Computed values

- Eu2SiN2O2 [P-3m1], at 2 GPa: r2SCAN meta-GGA largest local magnetic moment (spin contribution) 5.872 μ_B
- CaMg2S3 [C2/m]: HLE16 (remark: doubtful) CBM effective mass 0.66 mₑ